First-principles data

According to LAK ΔSCF on r2SCAN geometries, a Ga atom (with a share of the trapped electrons; neighbours O at 1.81, 1.84 and 1.87 Å; nearest metal In at 2.65 Å; 2.96 Å from the defect) at interstitial H (charge -1; as a hydroxyl; nearest metals Zn at 2.5 Å, Zn at 2.7 Å, Zn at 2.8 Å, Zn at 2.8 Å and Ga at 3.0 Å) in amorphous In-Ga-Zn oxide (In:Ga:Zn = 1:1:4) (remark: not checked against measurements; a learned potential made the glass; metals trap two of the electrons, and in HSE06 such forms are almost never as stable as charge +1; without the cell's charged background, about 0.2 eV higher per unit of positive charge) has a Ga 2p chemical shift in binding energy, referenced to the average of all Ga sites in the defect-free film of -0.05 eV.
According to binary-encounter-Bethe (BEB) theory on G0W0 levels//ωB97X-D3(BJ), gaseous SiH3(CH2Ph) (name: (benzyl)silane) (remark: not checked against measurements) has a total electron ionization cross section at 10 eV of 0.366 Å², a total electron ionization cross section at 12 eV of 1.12 Å², a total electron ionization cross section at 15 eV of 3.62 Å², a total electron ionization cross section at 20 eV of 8.46 Å², a total electron ionization cross section at 30 eV of 15.4 Å² and a total electron ionization cross section at 50 eV of 20.6 Å².
At the PW6B95-D3(BJ)//ωB97X-D3(BJ) level, a reaction intermediate of W(CH3)3F3 + Al(CH3)3 → W(CH3)4F2 + Al(CH3)2F (ligand exchange, gas phase) (in the singlet state, with the new bonds and those yet to be cleaved) (remark: not checked against measurements) shows a relative enthalpy ΔH at 298 K (isolated reactants taken as zero) of -84.9 kJ mol⁻¹.
At the HSE06 level, the Mn_Ga–V_N center in wurtzite gallium nitride (P63mc) (charge +3, spin 2, about Cs symmetry, nucleus: Ga with 4 N at 1.93 to 1.99 Å, 3.12 Å from the atom with the most spin, mean of 2 alike) (remark: the isotropic part lacks core polarization) shows an A_iso(⁶⁹Ga) of 15.8 MHz and an axial hyperfine coupling constant b of ⁶⁹Ga (with A∥ = a + 2b) of 1.18 MHz.
According to HISS + one-dimensional multiphonon theory with HSE06 coupling, the V_Si–H_i center in β-silicon nitride (spin magnetic moments of 0 and 1 μB in charge states +1 and 0, respectively, metastable in charge state 0) (remark: the same atoms are lower as another defect; such values missed their lab check badly, and real capture can be far faster) has a direct NMP hole capture cross section, 300 K, charge state 0 of 2.8e-16 cm².
At the PBEsol on r2SCAN+rVV10 geometries level, a freestanding Ga2O3 membrane with (100) faces and 6 cation layers, taken from the β polymorph (C2/m) (clean 2×1 slab cell, 1 Sc replacing Ga per 35 Å² cell, dopants one cation layer below the surface, indices w.r.t. the 12.2 × 3.0 × 5.8 Å cell) (remark: the same calculation in r2SCAN+rVV10 missed its lab check) shows a segregation energy from the film center, negative if favorable of -0.058 eV per Sc.
According to LAK on r2SCAN geometries, Zn2SnO4 (P4122) with 6.25% W substitution for Zn (1.5×10²¹ cm⁻³) (dopants: neutral and periodic, site neighbors: 6 O, lattice: undoped r2SCAN, site symmetry: 2, SOC: off) (remark: not checked against measurements) has a ratio of doped to pristine band group velocity at the Fermi level, with supercell folding corrected for of 0.97, a Bloch character of the unfolded band at the Fermi energy of 97 %, a fraction of the band's weight on tungsten at the Fermi surface of 2.4 % and a projected weight of the undoped band on the atom to be replaced, at the Fermi surface of 1.1 %.
At the HSE06 on r2SCAN geometries level, Zn on Ga's site at the perfect screw dislocation in GaAs (F-43m) (Burgers vector 1/2⟨110⟩, line along ⟨110⟩, core structure: glide set, reconstructed with a double period, one defect per 16.0 Å of line) (remark: not checked against measurements) shows a ground-state charge of the core-segregated defect with E_F at the middle of the band gap of -1 e, a lowest-formation-energy charge state in the bulk crystal, E_F at midgap of -1 e and a +1/-1 charge-state transition energy at the dislocation core, referenced to the bulk valence band edge of 0.53 eV.
At the PBEsol ΔSCF on HSE06 geometries level, an O atom (bonded to 1 H at 0.98 Å and 1 Si at 1.66 Å with an angle of 115°; bonded to the added H; 0.4 Å into the amorphous InGaZnO4 from the interface) at an O vacancy with added 2 H (charge +4; 0.2 Å into the amorphous SiO2 from the interface) in a stack of amorphous SiO2 on amorphous InGaZnO4 (model 2) (remark: atoms' shifts narrowly missed their lab check; one small model of the interface; atoms move off their sites; the passivant doesn't stay bonded at the defect) shows an O 1s core-level shift relative to the same atom in the defect-free structure of 2.88 eV, an O 1s initial-state shift referenced to the same atom without the defect of 2.27 eV and a final-state component of the O 1s CLS vs. the same atom in the defect-free cell of 0.61 eV.
At the harmonic transition-state theory on RPBE//rev-vdW-DF2 level, the reaction RhO(MeCp)* → Rh(MeCp)* + O* on Rh(100) (remark: a ligand is bound by another atom than usual; an adsorbate's ring lies on the surface, and has nearly left its metal) shows a log10(k_rev/s⁻¹) at 300 °C, per site at unit coverages of 8.2.
According to r2SCAN+rVV10, the reaction HfH* + F* + H2(g) → HfH2* + HF(g) at the added Hf atom (originally bonded to 6 F) on (100) surface of HfF4 with one extra HfF4 unit (1.52 nm² surface cell) (remark: not checked against measurements) has a ligand uptake energy (negative = exothermic) of 2.17 eV.
At the DD-PBE0 on HSE06 geometries level, the Ga_Si–Mg_Si center in 4H-silicon carbide (4H polytype, charge 0, spin 3/2, on the hexagonal site of Si and the quasi-cubic site of Si, about Cs symmetry, nucleus: C with 3 Si at 1.86 Å and 1 Mg at 2.17 Å, 3.34 Å from the atom with the most spin) shows an isotropic ¹³C hyperfine coupling constant of 12.6 MHz, a dipolar ¹³C hyperfine coupling constant T (A∥ = a_iso + 2T) of 11.6 MHz and a spin density integrated over the atom's Voronoi cell of 0.376 electrons.
At the r2SCAN+rVV10 level, the etch step CH2F2(g) → CH2F (on 1 Al and 1 O) + F (on 1 Al) (CH2F2 breaking its C-F bond) on bare a-Al2O3 (1.11 nm² surface cell) (remark: one patch of a glass that a learned potential made) shows a ZPE(TS) − ZPE(adsorbed reactant) of -0.07 eV, a change in zero-point energy from the separated reactants to the transition state of -0.03 eV, a vibrational zero-point correction to ΔE_ads of the unreacted molecule of 0.04 eV and a change in zero-point energy from the separated reactants to the product of 0.05 eV.
At the harmonic transition-state theory on rev-vdW-DF2 level, the dissociation of adsorbed HCOOH to adsorbed HCO and OH on the Ir(111) surface with CO preadsorbed at a coverage of 3.9 nm⁻² (surface cell area 1.03 nm²) (remark: this method missed its lab check on clean surfaces' barriers) shows a log10 of the forward rate constant in s⁻¹ at 200 °C of 7.3, a log10 of the forward rate constant in s⁻¹ at 300 °C of 8.1, a log10 of the forward rate constant in s⁻¹ at 400 °C of 8.7 and a log10(k_rev/s⁻¹) at 300 °C, per site at unit coverages of 10.8.
According to HSE06-D3(BJ)//r2SCAN+rVV10, the etch step (*Ge)2(*GeH)GeBr + HF(g) → (*Ge)2GeBrF + *GeH2 (HF breaking the Ge-Ge dimer bond) on Ge(100)-(2×1), with one H on each dimer atom (1.28 nm² cell) (remark: not checked against measurements) has an E_ads = E(surface + reactant) − E(surface) − E(reactant) of -0.31 eV and a ΔE (separated reactants → product) of -0.24 eV.
According to rev-vdW-DF2, subsurface interstitial H under the Mo(100) surface (the most weakly bound atom of an adsorbed layer of 15.1 H atoms/nm² (12 per cell), with the others left on the surface, most stable site up to 2.15 Å deep) has a H z-coordinate relative to the top atoms of the clean slab (positive towards vacuum) of -0.71 Å, a distance from the hydrogen atom to its nearest molybdenum neighbor of 1.83 Å, a H-to-nearest-H distance of 1.90 Å, a shortest distance from this hydrogen atom to another hydrogen atom of the layer of 1.90 Å and an AIM atomic charge q_H of -0.47 e.
According to r2SCAN+rVV10, Be/Si co-substituted wurtzite GaN with cation-site fractions of 8.33% Be and 8.33% Si (no applied stress, one quasirandom Ga40Be4Si4N48 supercell, single-domain homogeneous reversal by way of the h-BN-type structure) (remark: not checked against measurements) has a polarization switching barrier of 459.2 meV per formula unit, an end-point energy difference of the switching path (final minus initial) at fixed dopant arrangement of -2.0 meV per formula unit and a spontaneous polarization P_s (half the switched charge along c) of 137.8 μC/cm².
At the HSE06-D3(BJ)//r2SCAN+rVV10 level, the reaction O-Si(OEt)3* + N2H4 → O-Si(OEt)2(NHNH2)* + EtOH (co-reactant's ligand exchange; following O-H* + Si(OEt)4 → O-Si(OEt)3* + EtOH; the grafted Si is bonded to one O of the surface) on α-cristobalite SiO2(101) surface with 4.9 single silanol groups/nm² (1.63 nm² supercell) shows a vacuum-referenced LUMO level of the slab after the step and desorption of any gaseous product of -0.74 eV.
According to r2SCAN+rVV10, the point defect N_Se in Ge4Se3S (P-1) (atomically ordered alloy, substitution at the 2i Wyckoff site, 3 neighbouring Ge atoms, average site–Ge distance 2.56 Å) has a Bader charge on N for defect charge state q = -1 of -1.55 e.
At the r2SCAN level, an In atom (bonded to 6 O; 3.42 Å from the defect) at an O vacancy holding two H (charge 0; as two H on metals; the missing O was bonded to 2 In and 2 Ga; nearest metals Ga at 1.6 Å, Ga at 1.9 Å, In at 2.9 Å, In at 3.4 Å and In at 3.5 Å) in amorphous In-Ga-Zn oxide (In:Ga:Zn = 3:2:1) (remark: not checked against measurements; a learned potential made the glass; includes a lasting rearrangement of the glass; with the core hole its sign may differ) shows an In 1s binding energy shift in the initial-state approximation, relative to the In mean in the pristine film of -0.37 eV and an initial-state In 1s core-level binding energy shift relative to the same atom in the defect-free structure of 0.45 eV.
According to r2SCAN on r2SCAN+rVV10 geometries, a Si atom (bonded to N and 3 C) of intact adsorbed SiMe3(NMe2) on clean hexagonal La2O3(0001) (adsorbed at an areal density of 0.83/nm²) has a Si Bader charge (ground state) of 2.86 e.
According to transition-state theory on PBEsol with r2SCAN+rVV10's prefactor, a single Ni adatom on monolayer h-BN under 3% of biaxial tension (remark: the same calculation in r2SCAN+rVV10 missed its lab check on barriers) has a jump rate per path along the easiest diffusion direction at 25 °C of 2.3e+07 s⁻¹, a jump rate per path along the easiest diffusion direction at 100 °C of 2.4e+08 s⁻¹, a jump rate per path along the easiest diffusion direction at 250 °C of 3.4e+09 s⁻¹ and a jump rate per path along the easiest diffusion direction at 400 °C of 1.5e+10 s⁻¹.
According to HSE06 on r2SCAN geometries, an O atom (bonded to 2 In and 2 Zn; 2.29 Å from the defect) at an O vacancy holding one H (charge +1; as H on metal; the missing O was bonded to 5 Zn; nearest metals Zn at 1.9 Å, Zn at 2.0 Å, Zn at 2.1 Å, Zn at 2.4 Å and Zn at 2.5 Å) in amorphous ternary oxide containing indium and zinc in a mole ratio of 1 to 2 (remark: such values missed their lab check; a learned potential made the glass) has an electric quadrupole coupling constant C_Q of the O-17 nucleus of 2.64 MHz.
At the LDA + Kubo-Greenwood on PBEsol geometries level, Ti randomly substituted for Si in titanium monosilicide (TiSi) (Pnma) (defect concentration 6% on the Si sublattice, 3.1 per 100 sites overall, FM starting configuration, frozen lattice, orientationally averaged) (remark: may be somewhat high, as the method gives the perfect crystal a resistivity too; the host has few or slow carriers, so it may be off severalfold; relaxed without spin) shows a single-spin-channel residual resistivity ρ_0 (spin parallel to the initial magnetisation) of 310 uOhm cm and a residual resistivity ρ_↓ of the spin channel antiparallel to the initial magnetic moments of 310 uOhm cm.
At the HISS level, an N vacancy with added O near the SiO2/Si3N4 interface (1.8 Å into the a-Si3N4 from interface 1) (remark: one site in one model; the same calculation in HSE06 missed its lab check) shows a (+1/-1) charge transition level above the VBM of amorphous Si3N4 of 3.08 eV.
At the r2SCAN+rVV10 level, the reaction Br* + H* → HBr(g) (recombinative desorption) at an adatom and the nearest rest atom (Ge-Br and Sn-H) on otherwise clean adatom-reconstructed Ge(111)-2×2 surface (1.66 nm² surface cell) (remark: this method missed its lab check on barriers) shows a reaction barrier of 1.02 eV, an activation energy of the reverse reaction starting from the adsorbed products of 0.07 eV and an overall activation energy, largest rise from any state to a later one, with desorption included of 1.22 eV.
At the HSE06 + one-dimensional multiphonon theory level, Mo on Ga's site in beta-Ga2O3 (C2/m) (on the Ga site with 6 O neighbours at a mean 2.00 Å, net spin 1 μB at charge +2 and 2 μB at charge +1) (remark: from an extrapolated curve; other routes probably dominate; depends on where the coupling is taken; such values missed their lab check badly, and real capture can be far faster) shows a direct multiphonon-emission cross section for conduction-band electron capture at room temperature, q = +2 of 2.1e-17 cm², a direct multiphonon-emission cross section for conduction-band electron capture at 150 K, q = +2 of 1.4e-17 cm², a direct multiphonon-emission cross section for conduction-band electron capture at 450 K, q = +2 of 4.6e-17 cm², a nonradiative electron capture coefficient at room temperature, direct multiphonon emission, for a center initially in charge state +2 of 4.6e-10 cm³/s and an apparent activation energy for thermally activated electron capture, from σ_n(T) near 300 K, capture at charge +2 of 0.04 eV.
At the r2SCAN level, an extra Be atom in FSG dielectric (SiOF) (7% F) (q = +1, ensemble mean over amorphous models, lowest-energy site in each) (remark: this method missed its lab check; the glass is a bond-switching model) shows a shortest interatomic distance from Be of 1.44 Å.
At the HSE06 level, vanadium substituting for Al in InAl7N8 (Cm) (ordered alloy, Wyckoff position 4b, coordinated by 4 N at an average distance of 1.90 Å) (remark: this method missed its lab check) shows a highest stable defect charge state of 2 e and a lowest stable charge state of -1 e.
At the r2SCAN level, an O atom (bonded to 2 In and 1 Ga; 3.77 Å from the defect) at interstitial H (charge -1; as a hydroxyl; nearest metals In at 2.6 Å, In at 2.7 Å, In at 2.7 Å, In at 3.0 Å and In at 3.1 Å) in non-crystalline In–Ga–Zn oxide with [In]:[Ga]:[Zn] = 4:1:1 (remark: not checked against measurements; a learned potential made the glass; it may ionize in a larger cell; metals trap two of the electrons, and in HSE06 such forms are almost never as stable as charge +1; without the cell's charged background, about 0.2 eV higher per unit of positive charge; with the core hole its sign may differ) shows an O 1s binding energy shift in the initial-state approximation, relative to the O mean in the pristine film of 0.20 eV and an initial-state O 1s core-level binding energy shift relative to the same atom in the defect-free structure of -0.12 eV.
According to G0W0@ωB97X-D3(BJ)//ωB97X-D3(BJ), gaseous Mn(EtCp)2 (name: bis(ethylcyclopentadienyl)manganese) (remark: not checked against measurements; a ground state's spin is unsure) has a binding energy of occupied level 1, counted from the highest, with levels of like energy grouped of 6.3 eV, a binding energy of occupied level 2, counted from the highest, with levels of like energy grouped of 6.7 eV, a binding energy of occupied level 3, counted from the highest, with levels of like energy grouped of 7.1 eV, a binding energy of occupied level 4, counted from the highest, with levels of like energy grouped of 7.6 eV, a binding energy of occupied level 5, counted from the highest, with levels of like energy grouped of 8.0 eV and a binding energy of occupied level 6, counted from the highest, with levels of like energy grouped of 8.4 eV.
At the LAK on r2SCAN geometries level, an O atom (bonded to 2 In and 1 Ga at 1.82 to 2.30 Å) in amorphous ternary oxide containing indium and gallium in a mole ratio of 3 to 1 (undefected host, quenched structure no. 8) (remark: such values missed their lab check; a learned potential made the glass) shows an electric quadrupole coupling constant C_Q of the O-17 nucleus of 4.43 MHz.